[RPBE on r2SCAN geometries] tantalum heminitride in P-31m, Zn atom occupying a Ta lattice site (ZnTa), rich limits set by the pure elements or spontaneous vacancies, ignoring other compounds (remark: not checked against measurements): dissolution energy of Zn from bulk Zn (Ta-rich) = 2.18 eV, dissolution energy of Zn from bulk Zn (N-rich) = 1.00 eV